| Compound | Symmetry | Functional | Plasma frequency [eV] | Root-mean-square Fermi velocity [×10⁵ m/s] | ρ·λ [×10⁻¹⁶ Ω m²] | Plasma frequency along the direction where it is lowest [eV] | Maximum Drude plasma frequency [eV] | ρλ along the most favorable axis [×10⁻¹⁶ Ω m²] |
|---|---|---|---|---|---|---|---|---|
| NiRhSn4 | I4/mcm | r²SCAN | 4.26 | 6.00 | 17.5 | 3.97 | 4.39 | 16.5 |
| Hf2Se3 | No. 15 | r²SCAN | 4.22 | 6.12 | 18.0 | 2.57 | 5.34 | 11.6 |
| CaLaMg4Ir2 | No. 38 | r²SCAN | 3.39 | 4.55 | 20.9 | 2.60 | 3.72 | 16.5 |
| Sc2Pt3 | No. 43 | r²SCAN | 2.54 | 3.34 | 27.1 | 2.42 | 2.75 | 23.1 |